{"compound": "surface reaction CH3NH_ads → CH2NH_ads + H_ads on single-crystal Ni(111)", "method": "optB88-vdW//rev-vdW-DF2", "remark": "not checked against measurements", "reaction energy (each species adsorbed separately) [eV]": 0.19}
{"compound": "Si", "space_group": "Fd-3m", "system": "interstitial Pd at the (111) extrinsic stacking fault, charge state 0", "method": "HSE06 on r2SCAN geometries (VASP)", "remark": "not checked against measurements", "segregation energy (on the lowest site in or beside the fault, negative if bound) [eV]": -0.047}
{"compound": "aqueous cleavage of the Ge-O bond of Ge(OH)3-OSiH3 (a cluster model of SiGe's oxide) by HF2⁻ with NH4⁺", "system": "reactants plus 3 explicit H2O, preformed etchant complex conc. 1 M, associative mechanism", "method": "ωB97M-V/SMD//B3LYP-D4", "remark": "this method missed its lab check; the vibrations don't confirm a saddle", "electronic energy of the third transition state relative to the separated reactants (Ge-O breaks) [kJ/mol]": -45.6}
{"compound": "monoclinic HfO2", "space_group": "P2_1/c", "system": "Ni_Hf, charge -1, spin 1/2, about C1 symmetry, nucleus: O with 3 Hf at 2.09 to 2.20 Å and 1 Ni at 2.16 Å, 2.16 Å from the atom with the most spin", "method": "HSE", "remark": "the ground state is unsure", "net p spin on the atom (in its PAW sphere) [electrons]": 0.045}
{"compound": "clean Rh(111)", "system": "C atom (bonded to H, 2 C and Hf; one of 5 alike) of intact adsorbed HfCp(NMe2)3, 1.01 nm⁻² coverage", "method": "r2SCAN+rVV10", "bond length C-H [Å]": 1.08, "shortest bond length C-C [Å]": 1.40, "longest bond length C-C [Å]": 1.42, "bond length C-Hf [Å]": 2.62, "height above the adsorbate-free surface's top heavy atom [Å]": 5.1}
{"compound": "amorphous oxide with a metal composition of In:Ga:Zn = 2:2:1", "system": "O atom (of a hydroxyl; neighbours Zn at 1.92 Å (which has 4 O), In at 2.06 Å (5 O); H at 0.991 Å; 0.99 Å from the defect) at interstitial H (charge -1; as a hydroxyl; nearest metals Zn at 2.4 Å, Ga at 2.5 Å, In at 2.5 Å, In at 3.0 Å and Ga at 3.2 Å)", "method": "r²SCAN", "remark": "not checked against measurements; a learned potential made the glass; it may ionize in a larger cell; metals trap two of the electrons, and in HSE06 such forms are almost never as stable as charge +1; without the cell's charged background, about 0.2 eV higher per unit of positive charge; with the core hole its sign may differ", "initial-state O 1s binding-energy shift (relative to its element's mean in the defect-free film) [eV]": 0.14, "initial-state O 1s binding-energy shift (relative to the same atom without the defect) [eV]": 0.21}
{"compound": "single adatom of Al at a step of type A (square microfacet) on Cu(111)", "method": "transition-state theory on r2SCAN+rVV10", "remark": "this method missed its lab check on barriers; only a scale, as the barrier is under 3 kT", "rate per path of hopping on the terrace (25 °C) [s⁻¹]": 5.1e+11, "rate per path of hopping on the terrace (100 °C) [s⁻¹]": 7.2e+11, "rate per path of hopping on the terrace (250 °C) [s⁻¹]": 1.1e+12, "rate per path of hopping on the terrace (400 °C) [s⁻¹]": 1.3e+12}
{"compound": "bare, distorted (100) surface of cubic TaN", "system": "surface Ta atom (bonded to 3 N, and to 2 O of the adsorbate; 0.2 Å above the adsorbate-free surface's top heavy atom) beside reacted O3 (split into 3 × O (on Ta)), 0.65 nm⁻² coverage", "method": "RPBE ΔSCF on r2SCAN+rVV10 geometries", "remark": "its lab check passed, but had no case like this; the thin slab distorts; the surface is metastable, as it has a lower form; the slab is probably too thin, so it may be 0.4 eV off; its calibration, in a metal, may not carry over; other products may be lower", "core-level Ta 4f7/2 binding energy (from the Fermi level, calibrated to one measured line) [eV]": 24.36}
{"compound": "ZnGaInO4", "space_group": "P2/m", "system": "migration of the Co interstitial, with its cations ordered, path: the lowest for long-range travel along one line, charge +2", "method": "HSE", "remark": "a rival form or path lies close; the supercell may bias an open shell's anisotropy; not checked against measurements", "slope of the migration barrier with tensile biaxial strain in the (001) plane [meV/%]": -79, "slope of the migration barrier with tensile strain under uniaxial stress along [100] [meV/%]": -50}
{"compound": "Ruddlesden-Popper Sr2TiO4 with 1 La for Sr and 1 Al for Ti in 4 formula units", "system": "lowest arrangement found, stress-free, space group Pmm2, the ideal Ruddlesden-Popper cell's axes a ≤ b", "method": "r2SCAN+rVV10", "remark": "not checked against measurements; includes local shifts around the defects", "mean polar displacement of Ti along a [Å]": 0.000, "mean polar displacement of Ti along b [Å]": 0.000, "mean polar displacement of Ti along c [Å]": 0.007, "ionic polarization from formal charges [μC/cm²]": 0.9}
{"compound": "Er/Ta co-substituted anatase TiO2 with 1 Er and 1 Ta on the Ti sublattice per 8 f.u.", "system": "lowest-energy config. found, stress σ = 0, s.g. P1", "method": "r2SCAN+rVV10", "remark": "not checked against measurements", "largest displacement of O from its ideal site [Å]": 0.48}
{"compound": "3-layer stack of GaSe in AbbA CaaC AccA stacking", "system": "stacking order: bottom → top, anions: uppercase", "method": "HSE06 on r2SCAN+rVV10 geometries", "remark": "not checked against measurements", "mean electrostatic potential at layer 2's atoms minus layer 1's (from the bottom) [mV]": 24.0, "mean electrostatic potential at layer 3's atoms minus layer 2's (from the bottom) [mV]": -8.8}
{"compound": "bare Mo(110)", "system": "C atom (bonded to H, O and C, and to Mo of the surface) of intact adsorbed benzaldehyde, coverage 0.89 per nm²", "method": "PBEsol ΔSCF on r2SCAN+rVV10 geometries", "remark": "not checked against measurements", "core-level C 1s binding-energy shift (relative to C bonded to H, O and C in gaseous benzaldehyde, after adding the adsorbate-free surface's work function) [eV]": -2.43}
{"compound": "the CsCl-type NiAl(110) / Al-terminated θ-CuAl2(110) junction", "system": "listed from the bottom up, matched at 7:4 surface cells, strained by up to 2.6%, close-packed rows parallel", "method": "r²SCAN", "remark": "an idealized interface; a lower structure may exist", "net Bader charge per area of the lower NiAl [e/nm²]": -0.6, "net Bader charge per area of the upper CuAl2 [e/nm²]": 0.6}
{"compound": "clean W(110)", "system": "O atom (in C8H10O2Ru; bonded to C, and to 2 W of the surface) of the adsorbed product of the step Ru(dmbd)(CO)3 → Ru(dmbd)(CO)2* + CO* (dmbd = 2,3-dimethylbutadiene), 0.88 nm⁻² coverage", "method": "r2SCAN ΔSCF on r2SCAN+rVV10 geometries", "remark": "not checked against measurements; the product may have lower forms", "core-level O 1s binding-energy shift (relative to O bonded to C in gaseous Ru(dmbd)(CO)3, after adding the adsorbate-free surface's work function) [eV]": -2.82, "initial-state part of the O 1s shift (relative to O bonded to C in gaseous Ru(dmbd)(CO)3, after adding the adsorbate-free surface's work function) [eV]": 0.19, "final-state (screening) part of the O 1s shift (relative to O bonded to C in gaseous Ru(dmbd)(CO)3, after adding the adsorbate-free surface's work function) [eV]": -3.01}
{"compound": "the gas-phase protolysis ScCl3 + HI → ScCl2I + HCl", "method": "ωB97X-D3(BJ)", "Sc-Cl distance (reacting bond in the first reactant) [Å]": 2.27, "Sc-Cl Mayer bond order (reacting bond in the first reactant)": 1.09, "Hirshfeld charge on the Sc in the first reactant [e]": 0.70, "H-I distance (reacting bond in the second reactant) [Å]": 1.61, "H-I Mayer bond order (reacting bond in the second reactant)": 0.99}
{"compound": "gas-phase dissociative ionization e⁻ + TiCpH → TiH⁺ + Cp + 2 e⁻", "method": "B2GP-PLYP-D3(BJ)//ωB97X-D3(BJ)", "remark": "not checked against measurements", "thermochemical threshold energy at 0 K [eV]": 11.02}
{"compound": "benzotriazole adsorbed on 4H-SiC(0001), with one OH on each top Si atom", "system": "molecularly adsorbed at 1.02 per nm²", "method": "ωB97M-V//r2SCAN+rVV10", "remark": "not checked against measurements; an idealized termination", "adsorption energy (negative if bound) [eV]": -0.74}
{"compound": "rhombohedral TiBaO3", "system": "H_i", "method": "DD-RSH-CAM", "distance from the H atom to its nearest neighbour, O (charge +1) [Å]": 0.95, "distance from the H atom to its nearest neighbour, O (charge 0) [Å]": 0.95}
{"compound": "near-interfacial V_O center in the Al2O3 (amorphous)/β-Ga2O3(-201) stack", "system": "3.1 Å into the β-Ga2O3 from interface 2, at a site bonded to 3 Ga", "method": "TASK", "remark": "one site in one model; the same calculation in HSE06 missed its lab check", "transition level above valence band of β-Ga2O3 (+2/0) [eV]": 2.58}
{"compound": "gaseous Zn(tBu)⁻", "system": "singlet, anion of: (tert-butyl)zinc", "method": "ωB97X-D3(BJ)", "Hirshfeld charge on the Zn atom [e]": -0.38, "Hirshfeld charge on the tert-butyl ligand [e]": -0.62}
{"compound": "α-cristobalite SiO2(101) with 4.9 Cl per nm²", "system": "reaction Cl* + SiMe3(NMe2) → NMe2* + SiMe3Cl (SiMe3(NMe2) = (dimethylamino)trimethylsilane), 1.63 nm² cell", "method": "optB88-vdW//r2SCAN+rVV10", "remark": "r2SCAN+rVV10 missed its lab check on barriers", "activation barrier (from the adsorbed state) [eV]": 1.64, "transition-state energy (relative to the separated reactants) [eV]": 1.06}
{"compound": "gas-phase dissociative ionization e⁻ + i-C3F7OCH3 → CH3OC(CF3)2⁺ + F + 2 e⁻", "system": "parent molecule: heptafluoroisopropyl methyl ether", "method": "r2SCAN-D4//ωB97X-D3(BJ)", "thermochemical threshold energy at 0 K [eV]": 12.79}
{"compound": "amorphous indium-zinc oxide (1:1 In:Zn)", "system": "O atom (bonded to 4 In; 2.58 Å from the defect) at an O vacancy (charge 0; the missing O was bonded to 3 In and 1 Zn; nearest metals Zn at 1.9 Å, In at 2.1 Å, In at 2.2 Å, In at 2.7 Å and Zn at 3.3 Å)", "method": "r²SCAN", "remark": "not checked against measurements; a learned potential made the glass; the structure isn't a minimum in HSE06; it may ionize in a larger cell; with the core hole its sign may differ", "initial-state O 1s binding-energy shift (relative to its element's mean in the defect-free film) [eV]": 0.57, "initial-state O 1s binding-energy shift (relative to the same atom without the defect) [eV]": 0.23}
{"compound": "interstitial oxygen just below the Al/Co-terminated (110) surface of CoAl", "system": "1.5 O atoms/nm², lowest-energy site 2.15–4.3 Å below the surface", "method": "RPBE on rescaled rev-vdW-DF2 geometries", "remark": "the same calculation in rev-vdW-DF2 missed its lab check on pure metals", "absorption energy (O taken from gaseous H2O minus H2, negative if exothermic) [eV]": 2.51, "energy relative to O on the surface [eV]": 2.96}
{"compound": "C54-TiSi2(001)/C54-TiSi2(001) interface containing C at an areal density of 6.8 × 10¹⁴ atoms/cm²", "system": "bottom layer first, close-packed atomic rows parallel, lattice parameters ordered a < b < c", "method": "r²SCAN", "remark": "an idealized interface; a lower structure may exist", "net Bader charge per area of the C [e/nm²]": -17.9}
{"compound": "Ta-O bond breaking by acid hydrolysis (H3O⁺, aqueous) in the TaO(OH)2-OTaO(OH)2 cluster model of Ta2O5", "system": "no further explicit waters, etchant at 1 mol/L, hydrolysis", "method": "ωB97M-V/C-PCM//B3LYP-D4", "remark": "this method missed its lab check; the change with temperature is unreliable; the metal has fewer neighbors than in many solids, so may react far more easily than its film; the metal may hold too few waters; with so few waters the separated reactants lie too high, so the etchant seems too reactive; ωB97M-V's barriers on metals are below measured ones; forms with a further bridge, which can be much lower, were left out", "log10 of the Eyring rate per bond in s⁻¹ (80 °C, 1 mol/L of etchant)": -3.3, "log10 of the Eyring rate per bond in s⁻¹ (160 °C, 1 mol/L of etchant)": -0.4}
{"compound": "amorphous fluorinated silicon oxide (SiOF) with 7 at.% fluorine (simulation cell Si36F8O68)", "system": "reaction Si-O + H2 → Si-H + H-O of one molecule with one Si-O bond, attack on Si bonded to 4 O, cleaving one 1.63 Å bond to O that bridges 2 Si at 123°, site chosen for low product energy", "method": "r2SCAN+rVV10", "remark": "this method missed its lab check on reaction energies; the glass is a bond-switching model", "free energy of reaction (each gas at 1 bar, 25 °C) [eV]": 1.29, "free energy of reaction (each gas at 1 bar, 400 °C) [eV]": 1.76, "free energy of reaction (each gas at 1 bar, 900 °C) [eV]": 2.38}
{"compound": "a shorted capacitor of polar (Pca21) Hf0.5Zr0.5O2 (001) between RhAl(110) electrodes", "system": "8 cation planes thick, ordered alloy, CsCl-type RhAl strained to fit the film, abrupt single-domain model, polarization counted from cubic fluorite, polarized from bottom to top, with one O moved from the film's outermost layer into the electrode at the bottom interface, one per 79 Å², neutral cell, planes counted from the interface that the polarization points away from", "method": "r2SCAN+rVV10", "remark": "not checked against measurements; an electrode reconstructed", "density of states at the Fermi level in cation plane 7 [per eV per cation]": 0.0037, "density of states at the Fermi level in cation plane 8 [per eV per cation]": 0.074}
{"compound": "pristine mixed-dimer-terminated GaP(001)-2×4", "system": "reaction AsH3(g) → AsH2* + H* (dissociative adsorption; AsH2 goes to the Ga atom and H to the P atom) at the two atoms of one dimer (bare Ga and bare P), cell cross-section 2.36 nm² parallel to the surface", "method": "RPBE//r2SCAN+rVV10", "remark": "not checked against measurements", "adsorption energy before reaction (negative if bound) [eV]": -0.16, "reaction energy (from the separated reactants to the product) [eV]": -0.72}
{"compound": "the reaction Ir(MeCp)(cod)(g) + 37/2 H2(g) → Ir(s) + 14 CH4(g)", "system": "cod: 1,5-cyclooctadiene", "method": "ωB97M-V with measured sublimation enthalpies", "remark": "this method missed its lab check", "reaction enthalpy at 298 K [eV]": -13.34}
{"compound": "gas-phase dissociative ionization e⁻ + HiPr-fmd → iPr-fmd⁺ (rearranged) + H + 2 e⁻", "system": "parent molecule: N,N'-diisopropylformamidine", "method": "r2SCAN-D4//ωB97X-D3(BJ)", "thermochemical threshold energy at 0 K [eV]": 9.67}